{"formula": "Y4O4S3", "sg": "No. 38", "xc": "r²SCAN with independent particles and HSE06's gap, where absorption reaches 1 per μm", "remark": "0.66 eV above the gap", "optical absorption edge taken at α = 1 μm⁻¹ [eV]": 3.79}